Computed values

HSE06 predicts that MoNV (#129) has a lowest zone-centre optic mode frequency (negative when imaginary) of 128.2 cm^-1.
PBEsol gives Ba2La4O7S (#160) (under biaxial strain of +4.5% in the (0001) plane, other dimensions fixed) a lowest zone-centre optic mode frequency (negative when imaginary) of 53.60 cm^-1.